| Formula | Symmetry | Functional | Remark | Formation energy [eV per atom] |
|---|---|---|---|---|
| GePb4C4Sn | Imm2 | PBE | doubtful: it includes the strain energy of another functional's geometry | 1.21 |
| AsSbSeTe₂ | P2₁/m, No. 11 | PET-OMAD-S+D3(BJ) (machine-learned potential) | - | -0.12 |
| RuCoNi | I4mm | r2SCAN | doubtful: it includes the strain energy of another functional's geometry | 0.19 |
| Ta₄NbN₅ | P6̄m2, No. 187 | PBEsol | - | -1.36 |